DFT results

HISS gives interstitial H near the interface of SiO2 on relaxed Si0.5Ge0.5(001) (0.3 Å into Si₀.₅Ge₀.₅ from interface 1, Si coordination 2 (charge +1) and 1 (charge -1)) (remark: one site in one model; shallow levels aren't counted) a stable charge with the Fermi level at the VBM of Si0.5Ge0.5 of 1 e and a stable charge with the Fermi level at the CBM of Si0.5Ge0.5 of -1 e.